Be-Ge co-doped wurtzite GaN with 16.7% Be and 16.7% Ge on the cation sites, stress-free, Ga₃₂Be₈Ge₈N₄₈ SQS supercell, one configuration by LDA (remark: not checked against measurements) -> static dielectric tensor component ε_11 = ε_22 at constant strain (3 ∥ c) 10.08, clamped static relative permittivity along the c axis 11.11
wurtzite-structure ZnO with 4.17% cation-site occupancy by yttrium and 2.08% charge-compensating metal-site vacancies, stress-free, Zn₄₅Y₂O₄₈ SQS supercell, one configuration by r2SCAN+rVV10 (remark: not checked against measurements) -> static dielectric tensor component ε_11 = ε_22 at constant strain (3 ∥ c) 9.38, clamped static relative permittivity along the c axis 10.11